Computed values

* HfN/o-Hf0.5Zr0.5O2/HfN stack in short circuit ((001)-oriented Pca2_1 film, Hf-terminated (111) electrodes), ordered alloy, 8 cation layers thick, HfN (NaCl structure) strained to the film's in-plane lattice, single-domain state, abrupt interfaces, polarization zero at cubic fluorite: PBEsol on r²SCAN+rVV10 geometries (remark: not checked against measurements; the electrode is strained by up to 5.3%; the film became distorted at an interface) out-of-plane electric field in the film (negative when opposite to the polarization) -1.6 MV/cm
* short-circuited SrVO3/KNbO3/SrVO3 (001) capacitor with a tetragonal P4mm film and SrO-terminated electrodes, abrupt interfaces, cubic-phase perovskite SrVO3 strained to match a single-domain, NbO2-terminated film of 17 cation planes: PBEsol on r²SCAN+rVV10 geometries (remark: not checked against measurements; sensitive to the k-mesh; carriers spilled into the film in r2SCAN+rVV10, so barriers and fields reflect a pinned band edge, not the interface) out-of-plane electric field in the film (negative when opposite to the polarization) -0.4 MV/cm
* a shorted capacitor of polar (Pca21) Hf0.5Zr0.5O2 (001) between Mo(110) electrodes, 8 cation planes thick, ordered alloy, bcc Mo strained to fit the film, abrupt single-domain model, polarization counted from cubic fluorite, with 1/2 F added for each outermost cation at its top interface, polarized toward the top interface: LDA on r²SCAN+rVV10 geometries (remark: not checked against measurements) out-of-plane electric field in the film (negative when opposite to the polarization) 0.5 MV/cm
* a shorted capacitor of wurtzite Al0.75Sc0.25N (0001) between Hf(0001) electrodes, 8 cation planes thick, ordered alloy with zigzag chains of the rarer cation, hcp Hf strained to fit the film, single domain: r²SCAN+rVV10 (remark: not checked against measurements; an interface reacted) out-of-plane electric field in the film (negative when opposite to the polarization) 4.6 MV/cm
* zero-bias MIM junction of FE Hf0.5Zr0.5O2(111) (Pca2_1) with Ru(0001) on both sides, 6 cation layers, ordered alloy, hcp Ru strained to match the film, abrupt interfaces, single domain, P referenced to cubic fluorite, 1/2 extra F per outermost cation at the top interface, P pointing away from that interface: r²SCAN+rVV10 (remark: not checked against measurements) out-of-plane electric field in the film (negative when opposite to the polarization) 2.0 MV/cm
* short-circuited Pt(001)/PbTiO3(001)/Pt(001) capacitor with a tetragonal P4mm film, 13 cation planes thick, ending in TiO2, fcc Pt strained to fit the film, abrupt single-domain model: LDA on r²SCAN+rVV10 geometries (remark: not checked against measurements; a band edge is near the Fermi level in r2SCAN+rVV10, so carriers may spill into the film) out-of-plane electric field in the film (negative when opposite to the polarization) -2.1 MV/cm
* short-circuited SrRuO3/PbTiO3/SrRuO3 (001) capacitor with a tetragonal P4mm film and SrO-terminated electrodes, abrupt interfaces, cubic-phase perovskite SrRuO3 strained to match a single-domain, TiO2-terminated film of 25 cation planes: RPBE on r²SCAN+rVV10 geometries (remark: not checked against measurements; sensitive to spin; carriers spilled into the film in r2SCAN+rVV10, so barriers and fields reflect a pinned band edge, not the interface) out-of-plane electric field in the film (negative when opposite to the polarization) -3.6 MV/cm
* a shorted capacitor of wurtzite Al0.67Sc0.33N (0001) between Pt(111) electrodes, 8 cation planes thick, ordered alloy with zigzag chains of the rarer cation, fcc Pt strained to fit the film, abrupt single-domain model, with Si in place of all the outermost cations at its top interface, polarized toward the top interface: r²SCAN+rVV10 (remark: not checked against measurements; an electrode reconstructed) out-of-plane electric field in the film (negative when opposite to the polarization) 4.1 MV/cm
* short-circuited Ag(001)/PbTiO3(001)/Ag(001) capacitor with a tetragonal P4mm film, 17 cation planes thick, ending in PbO, fcc Ag strained to fit the film, abrupt single-domain model: LDA on r²SCAN+rVV10 geometries (remark: not checked against measurements; the electrode is strained by up to 5.0%; sensitive to the k-mesh; a band edge is near the Fermi level in r2SCAN+rVV10, so carriers may spill into the film) out-of-plane electric field in the film (negative when opposite to the polarization) -4.1 MV/cm
* TiN/o-Hf0.5Zr0.5O2/TiN stack in short circuit ((001)-oriented Pca2_1 film, Ti-terminated (111) electrodes), 8 cation planes thick, ordered alloy, at -2% biaxial strain, rock-salt TiN strained to fit the film, abrupt single-domain model, polarization counted from cubic fluorite: LDA on r²SCAN+rVV10 geometries (remark: not checked against measurements) out-of-plane electric field in the film (negative when opposite to the polarization) -1.8 MV/cm
* short-circuited SrNbO3/KNbO3/SrNbO3 (001) capacitor with a tetragonal P4mm film and NbO2-terminated electrodes, 17 cation planes thick, ending in KO, cubic perovskite SrNbO3 strained to fit the film, abrupt single-domain model, polarity named as it started: PBEsol on r²SCAN+rVV10 geometries (remark: not checked against measurements; the film lost most of its polarization as it relaxed; sensitive to the k-mesh; carriers spilled into the film in r2SCAN+rVV10, so barriers and fields reflect a pinned band edge, not the interface; rough, as the potential in the film isn't linear) out-of-plane electric field in the film (negative when opposite to the polarization) 0.0 MV/cm
* hexagonal wurtzite Al0.67Sc0.33N(0001) slab between the Ru-terminated (001) surfaces of two RuAl electrodes shorted together, abrupt-interface single-domain slab with 8 cation planes, minority cations forming ordered zigzag chains, film lattice imposed in plane on CsCl-type RuAl: LDA on r²SCAN+rVV10 geometries (remark: not checked against measurements; the electrode is strained by up to 5.5%) out-of-plane electric field in the film (negative when opposite to the polarization) -3.3 MV/cm
* zero-bias MIM junction of FE ZrO2(001) (Pca2_1) with Ir(111) on both sides, film: 8 cation layers, single domain, electrodes: FCC Ir strained to film, interfaces: abrupt, polarization reference: cubic fluorite: PBEsol on r²SCAN+rVV10 geometries (remark: not checked against measurements; the electrode is strained by up to 6.2%) out-of-plane electric field in the film (negative when opposite to the polarization) -1.5 MV/cm
* hexagonal wurtzite Al0.67Sc0.33N(0001) slab between the Al-terminated (001) surfaces of two CoAl electrodes shorted together, abrupt-interface single-domain slab with 8 cation planes, minority cations forming ordered zigzag chains, film lattice imposed in plane on CsCl-type CoAl: PBEsol on r²SCAN+rVV10 geometries (remark: not checked against measurements; sensitive to spin) out-of-plane electric field in the film (negative when opposite to the polarization) 4.6 MV/cm
* TaC/o-ZrO2/TaC stack in short circuit ((001)-oriented Pca2_1 film, Ta-terminated (111) electrodes), 8-cation-layer film, NaCl-type TaC coherently strained to it, single domain, atomically abrupt interfaces, cubic fluorite as the polarization reference: TASK on r²SCAN+rVV10 geometries (remark: not checked against measurements) out-of-plane electric field in the film (negative when opposite to the polarization) 3.6 MV/cm
* short-circuited capacitor of tetragonal P4mm BaTiO3(001) with Co-terminated CoAl(001) electrodes, 17 cation layers, TiO2-terminated, CsCl-type CoAl strained to match the film, abrupt interfaces, single domain: PBEsol on r²SCAN+rVV10 geometries (remark: not checked against measurements; carriers spilled into the film in r2SCAN+rVV10, so barriers and fields reflect a pinned band edge, not the interface) out-of-plane electric field in the film (negative when opposite to the polarization) -1.8 MV/cm
* a shorted capacitor of wurtzite Al0.67Sc0.33N (0001) between Re(0001) electrodes, 8 cation planes thick, ordered alloy with zigzag chains of the rarer cation, hcp Re strained to fit the film, abrupt single-domain model: r²SCAN+rVV10 (remark: not checked against measurements) out-of-plane electric field in the film (negative when opposite to the polarization) 0.6 MV/cm
* NbN/o-HfO2/NbN stack in short circuit ((001)-oriented Pca2_1 film, N-terminated (111) electrodes), 8-cation-layer film, NaCl-type NbN coherently strained to it, single domain, atomically abrupt interfaces, cubic fluorite as the polarization reference: PBEsol on r²SCAN+rVV10 geometries (remark: not checked against measurements; an electrode reconstructed) out-of-plane electric field in the film (negative when opposite to the polarization) 5.3 MV/cm
* wurtzite Al0.67Sc0.33N(0001) capacitor with short-circuited Ir(111) electrodes, 8 cation monolayers, chemically ordered with zigzag rows of the minor cation, single-domain state, abrupt contacts to fcc Ir strained onto the film: r²SCAN+rVV10 (remark: not checked against measurements) out-of-plane electric field in the film (negative when opposite to the polarization) 2.5 MV/cm
* a shorted capacitor of polar (Pca21) ZrO2 (111) between W-ended WN(0001) electrodes, 6 cation planes thick, NiAs-type WN strained to fit the film, abrupt single-domain model, polarization counted from cubic fluorite: PBEsol on r²SCAN+rVV10 geometries (remark: not checked against measurements) out-of-plane electric field in the film (negative when opposite to the polarization) 3.7 MV/cm
* a shorted capacitor of polar (Pca21) Hf0.5Zr0.5O2 (111) between Ni(111) electrodes, 6 cation planes thick, ordered alloy, fcc Ni strained to fit the film, abrupt single-domain model, polarization counted from cubic fluorite: r²SCAN+rVV10 (remark: not checked against measurements) out-of-plane electric field in the film (negative when opposite to the polarization) 0.7 MV/cm
* a shorted capacitor of wurtzite Al0.67Sc0.33N (0001) between Cu(111) electrodes, 8 cation planes thick, ordered alloy with zigzag chains of the rarer cation, fcc Cu strained to fit the film, abrupt single-domain model: LDA on r²SCAN+rVV10 geometries (remark: not checked against measurements) out-of-plane electric field in the film (negative when opposite to the polarization) -1.7 MV/cm
* WN/o-HfO2/WN stack in short circuit ((001)-oriented Pca2_1 film, N-terminated (0001) electrodes), 8-cation-layer monodomain film, abrupt interfaces, NiAs-type WN electrodes strained to match, cubic fluorite as the polarization reference: TASK on r²SCAN+rVV10 geometries (remark: not checked against measurements; the electrode is strained by up to 6.7%; an electrode reconstructed) out-of-plane electric field in the film (negative when opposite to the polarization) 16.5 MV/cm
* short-circuited Pt(001)/BaTiO3(001)/Pt(001) capacitor with a tetragonal P4mm film, 16-cation-layer film, bottom/top termination TiO2/BaO, fcc-Pt strained to the film lattice, abrupt monodomain model, upward polarization obtained by spontaneous switching of the downward state: r²SCAN+rVV10 (remark: not checked against measurements) out-of-plane electric field in the film (negative when opposite to the polarization) 2.1 MV/cm
* zero-bias MIM junction of FE HfO2(001) (Pca2_1) with Au(111) on both sides, film: 8 cation layers, single domain, electrodes: FCC Au strained to film, interfaces: abrupt, polarization reference: cubic fluorite: PBEsol on r²SCAN+rVV10 geometries (remark: not checked against measurements; an electrode reconstructed) out-of-plane electric field in the film (negative when opposite to the polarization) 0.0 MV/cm
* wurtzite-phase AlN(0001) capacitor with NbO2-terminated SrNbO3(001) top and bottom electrodes shorted together, 8 cation layers thick, cubic perovskite SrNbO3 strained to match the film, single domain with abrupt interfaces: r²SCAN+rVV10 (remark: not checked against measurements; the electrode is strained by up to 5.7%; an electrode reconstructed) out-of-plane electric field in the film (negative when opposite to the polarization) -2.3 MV/cm
* a shorted capacitor of tetragonal (P4mm) BaTiO3 (001) between Al(001) electrodes, 16 cation planes thick, ending in TiO2 below and BaO above, fcc Al strained to fit the film, abrupt single-domain model, polarized toward the top interface, polarity named as it started: PBEsol on r²SCAN+rVV10 geometries (remark: not checked against measurements; the film lost most of its polarization as it relaxed; an electrode reconstructed; carriers spilled into the film in r2SCAN+rVV10, so barriers and fields reflect a pinned band edge, not the interface; rough, as the potential in the film isn't linear) out-of-plane electric field in the film (negative when opposite to the polarization) -1.3 MV/cm
* ferroelectric orthorhombic (Pca2_1) Hf0.5Zr0.5O2(111) sandwiched between short-circuited N-terminated VN(111) electrodes, ordered alloy, 6 cation layers thick, VN (NaCl structure) strained to the film's in-plane lattice, single-domain state, abrupt interfaces, polarization zero at cubic fluorite: LDA on r²SCAN+rVV10 geometries (remark: not checked against measurements; the electrode is strained by up to 6.9%; an electrode reconstructed) out-of-plane electric field in the film (negative when opposite to the polarization) -0.7 MV/cm
* (0001)-oriented wurtzite-type GaN between N-terminated MoN(0001) electrodes at zero bias, film thickness 8 cation planes, NiAs-structured MoN strained in-plane to match the film, atomically sharp interfaces, single-domain state: RPBE on r²SCAN+rVV10 geometries (remark: not checked against measurements; an electrode reconstructed; carriers spilled into the film in r2SCAN+rVV10, so barriers and fields reflect a pinned band edge, not the interface) out-of-plane electric field in the film (negative when opposite to the polarization) 12.1 MV/cm
* wurtzite Al0.67Sc0.33N(0001) capacitor with short-circuited Al(111) electrodes, 8 cation planes thick, ordered alloy with zigzag chains of the rarer cation, fcc Al strained to fit the film, abrupt single-domain model, with 1 N removed and 1 O added for each outermost cation at its top interface, polarized away from the top interface: RPBE on r²SCAN+rVV10 geometries (remark: not checked against measurements) out-of-plane electric field in the film (negative when opposite to the polarization) 2.6 MV/cm
* a shorted capacitor of tetragonal (P4mm) KNbO3 (001) between Rh-ended RhAl(001) electrodes, 17 cation planes thick, ending in KO, CsCl-type RhAl strained to fit the film, abrupt single-domain model: r²SCAN+rVV10 (remark: not checked against measurements; the electrode is strained by up to 5.6%; carriers spilled into the film in r2SCAN+rVV10, so barriers and fields reflect a pinned band edge, not the interface) out-of-plane electric field in the film (negative when opposite to the polarization) -2.9 MV/cm
* wurtzite AlN(0001) capacitor with short-circuited Al(111) electrodes, 10-cation-layer film, fcc Al electrodes strained to the film's lattice, monodomain, sharp interfaces: PBEsol on r²SCAN+rVV10 geometries (remark: not checked against measurements; an electrode reconstructed) out-of-plane electric field in the film (negative when opposite to the polarization) 0.3 MV/cm